Calculated properties

crystal, symmetry, method, result
Y3Sc3AsS5, Cm, r2SCAN, average distance between Sc and its 6 nearest neighbours 2.679 Å; average distance between Y and its 6 nearest neighbours 2.752 Å
LuScCF2, C2/m, HSE06, average distance between Sc and its 6 nearest neighbours 2.263 Å; average distance between Lu and its 6 nearest neighbours 2.356 Å